First-principles data

* La2Pt3 (Cmce, #64): DFT-r2SCAN principal component of the electric field gradient at the lanthanum site -5.20 ×10²¹ V/m²
* Ba2CuPt2 (Immm, #71): DFT-r2SCAN principal component of the electric field gradient at the platinum site 33.9 ×10²¹ V/m², electric field gradient asymmetry η at the platinum nucleus 0.79
* AuPd6Sc (P4/mmm, #123): DFT-r2SCAN principal component of the electric field gradient at the gold site -0.21 ×10²¹ V/m², electric field gradient asymmetry η at the gold nucleus 0.00
* IrMgPtZr (I-4m2, #119): DFT-r2SCAN principal component of the electric field gradient at the platinum site 7.10 ×10²¹ V/m², electric field gradient asymmetry η at the platinum nucleus 0.00
* IrRh4Sb3Sr2 (P-4m2, #115): DFT-r2SCAN principal component of the electric field gradient at the iridium site 7.99 ×10²¹ V/m², electric field gradient asymmetry η at the iridium nucleus 0.00
* Os2Si2Tm (I4/mmm, #139): DFT-r2SCAN principal component of the electric field gradient at the osmium site 18.1 ×10²¹ V/m², electric field gradient asymmetry η at the osmium nucleus 0.00, magnitude of the Os quadrupole coupling constant 376 MHz, highest ν_NQR(Os) 188 MHz
* Pt2RhTe6 (P-31m, #162): r2SCAN+rVV10 principal component of the electric field gradient at the platinum site 8.32 ×10²¹ V/m², electric field gradient asymmetry η at the platinum nucleus 0.00
* PtAu2Sn2Ge2 (C2/m): DFT-r2SCAN principal component of the electric field gradient at the platinum site -13.9 ×10²¹ V/m², electric field gradient asymmetry η at the platinum nucleus 0.15, principal component of the electric field gradient at the gold site 8.23 ×10²¹ V/m², electric field gradient asymmetry η at the gold nucleus 0.13, magnitude of the Au quadrupole coupling constant 109 MHz, highest ν_NQR(Au) 54.6 MHz